Calculated properties

[PBE+D3(BJ)] trigonal ReMoW2S8 in P3m1, #156: lattice parameter a = 3.148 angstrom, unit cell dimension c = 24.05 angstrom, D_calc = 7.291 g/cm3, mean distance to the closest neighbouring atom = 2.402 angstrom
[r2SCAN meta-GGA] ScRe6Ge6 in P6/mmm (remark: doubtful: it includes the strain energy of another functional's geometry): E_f = 0.12 eV/atom